DFT results

crystal  case  functional  remark  Bader charge of Br (ground state) [e]  Bader charge of Br (with the core hole, counting its charge) [e]  adsorbate's gain of Bader electrons with the core hole (which overstates the charge transfer)
fluorinated wurtzite ZnO(10-10) (F coverage 11.9 nm⁻²)  Br atom (bonded to 2 Zn of the surface; accepting an H bond from O) of reacted HBr (split into Br (on Zn) and H (on O)), adsorbed at an areal density of 0.75/nm²  r2SCAN on r2SCAN+rVV10 geometries  the surface is metastable, as it has a lower form; other products may be lower  -0.54  0.12  0.34